r2SCAN+rVV10 run on lone H atom on a substrate-free monolayer of hexagonal BN with one vacant N site, relaxed defect asymmetric between its two sides, one designated the upper (remark: r2SCAN+rVV10 missed the one such barrier measured) finished: energy relative to the free atom (at the transition state for passing through) = -2.11 eV, energy relative to ½ H2 (at the transition state for passing through) = 0.22 eV, energy relative to an adatom on the pristine sheet (at the transition state for passing through) = -2.04 eV
ωB97M-V//ωB97X-D3(BJ) run on unimolecular gas-phase decomposition of Cr(CO)₄(NH₃) to Cr(CO)₄ + NH₃ (remark: not checked against measurements) finished: bond dissociation energy at 0 K = 1.28 eV
HSE run on 4H-carborundum, F_{C}-C_{Si}, 4H polytype, charge 0, spin 1/2, on the hexagonal site of Si and the quasi-cubic site of C, about Cs symmetry, nucleus: Si with 4 C at 1.89 to 1.93 Å, 3.02 Å from the atom with the most spin, mean of 2 alike (remark: the isotropic part lacks core polarization) finished: principal ²⁹Si hyperfine value (smallest in size) = -19.0 MHz, principal ²⁹Si hyperfine value (middle in size) = -19.8 MHz, principal ²⁹Si hyperfine value (largest in size) = -24.3 MHz
rev-vdW-DF2 run on reaction Ni(EtCp)2* → Ni(cyclo[C(CHCH3)CHCHCHCH])(EtCp)* + H* on Ni/Si-terminated NiSi(111) precovered with 3.9 CH3 per nm², surface cell area 1.54 nm² (remark: this method missed its lab check on clean surfaces' barriers; any barrier to entering the layer is left out) finished: energy of the transition state relative to the gas-phase reactant = -0.61 eV